We ran SCAN+rVV10 on tetragonal ordered Ba0.5Sr0.5FeO3 (P4/mmm) (collinear up-up-down state) (remark: doubtful) and found that its total energy with respect to the ferromagnetically initialised state is 29.09 meV per Fe atom.
When rhombohedral Ta2VFe3 (R-3m) (120° magnetic order) is calculated with r2SCAN (remark: doubtful), the total energy with respect to the ferromagnetically initialised state is 145.3 meV per Fe atom.
When trigonal CaFeTeO6 (P312) (120° spiral spin structure) is calculated with B3PW91 (remark: doubtful), the total energy with respect to the ferromagnetically initialised state is 0.729 meV per Fe atom.
When cubic NbFe4Rh (F-43m) (uudd state) is calculated with r2SCAN (remark: doubtful), the total energy with respect to the ferromagnetically initialised state is 427.7 meV per Fe atom.
We ran MS-B86bl on tetragonal BaFeO2H (P4/mmm) (collinear up-up-down state) (remark: doubtful) and found that its total energy with respect to the ferromagnetically initialised state is -72.75 meV per Fe atom.